HSE06 on r2SCAN+rVV10 geometries run on Ce in place of Hf at the 180° domain wall on (010) in polar orthorhombic (Pca21) Hf0.5Zr0.5O2, with the tetragonal pattern kept and the polar layers in register, cations ordered in planes that alternate along c, charge 0, defect at (0, 0, 0) of the non-polar parent's cell, one defect per 53 Å² of wall, wall moving with oxygen staying in its cation tetrahedron (remark: not checked against measurements; the wall slides freely from some places) finished: highest overall energy barrier for domain-wall motion past the defect in the easier direction = 0.366 eV, overall DW propagation barrier across the defect site (harder direction) = 0.375 eV